Task: estimate the r²SCAN+rVV10 result for C5FeO5 [C2/c, #15] (+2% biaxial strain in the (001) plane).
Answer: elastic strain energy 0.579 meV/atom and average in-plane stress (σxx + σyy)/2 (tensile > 0) 0.275 GPa

Q: What does GAM give for Ca2CdPBi [Cmc21] (-1.5% uniaxial strain along [100])?
A: The elastic strain energy is 1.358 meV/atom and the uniaxial stress (tension positive) is -0.896 GPa.

Q: What does r²SCAN+D3(BJ) give for beta-PbO [Pbcm] (-1.6% uniaxial strain along [001])?
A: The elastic strain energy is 1.452 meV/atom and the uniaxial stress (tension positive) is -1.438 GPa.

Q: What does DFT-HSE06 give for NbWMn4 [P-3m1, #164] (+3% biaxial strain in the (0001) plane)?
A: The elastic strain energy is 32.43 meV/atom and the average in-plane stress (σxx + σyy)/2 (tensile > 0) is 13.23 GPa.

Task: estimate the PET-MAD-S 1.6 (machine-learned potential) result for ZnSnP14 [Pnma, #62] (+3% uniaxial strain along [010], other dimensions held).
Answer: elastic strain energy 8.676 meV/atom and uniaxial stress (tension positive) 4.295 GPa

Task: estimate the DFT (LDA) result for Cs3RbOI2 [Immm] (+2% biaxial strain in the (001) plane, other dimensions held).
Answer: elastic strain energy 3.464 meV/atom and average in-plane stress (σxx + σyy)/2 (tensile > 0) 0.685 GPa

Task: estimate the GFN1-xTB (tight binding) result for InAl3As3P [Amm2, #38] (+4.5% shear strain between [100] and [001]) (remark: doubtful: the cells may differ in a second way, such as a distortion that only some of them made, so their differences needn't come from the stated change).
Answer: elastic strain energy -4.538 meV/atom and shear stress 0.657 GPa

Task: estimate the r²SCAN+D3(BJ) result for Ti3PtS8 [R-3m, #166] (+4.5% biaxial strain in the (0001) plane, other dimensions held).
Answer: elastic strain energy 35.45 meV/atom and average in-plane stress (σxx + σyy)/2 (tensile > 0) 6.176 GPa